Calculations on IrRhSc2 (space group Fm-3m, no. 225) with r2SCAN meta-GGA yield a volume per atom of 16.6 Å3/atom. Calculations on Co2Zn (space group I4/mmm) with r2SCAN meta-GGA yield a volume per atom of 11.7 Å3/atom. Calculations on spinel cobalt ferrite (space group Fd-3m, no. 227) with r2SCAN+U yield a volume per atom of 10.8 Å3/atom. With r2SCAN meta-GGA, we obtain for AgAu5Sb (space group P4/mmm) a volume per atom of 19.6 Å3/atom. Calculations on NpS6ScSr2 (space group P2_1/c, no. 14) with r2SCAN meta-GGA yield a volume per atom of 24.5 Å3/atom. With r2SCAN meta-GGA, we obtain for Cu5ZnGa2 (space group I4/mmm) a volume per atom of 12.5 Å3/atom. Calculations on Ga3Pt12Ti (space group P4/mmm, no. 123) with r2SCAN meta-GGA yield a volume per atom of 15.0 Å3/atom. Calculations on BCu3O5 (space group P2_1/c, no. 14) with r2SCAN meta-GGA yield a volume per atom of 10.0 Å3/atom. With r2SCAN+rVV10, we obtain for Cs3Dy2Te6Y (space group C2/m, no. 12) a volume per atom of 38.7 Å3/atom. Calculations on N5NpSr4 (space group I4, no. 79) with r2SCAN meta-GGA yield a volume per atom of 17.4 Å3/atom. With r2SCAN meta-GGA, we obtain for In2Pd8Se (space group Immm, no. 71) a volume per atom of 16.4 Å3/atom. Calculations on Pd4PtAu3 (space group I4/mmm) with r2SCAN meta-GGA yield a volume per atom of 15.9 Å3/atom.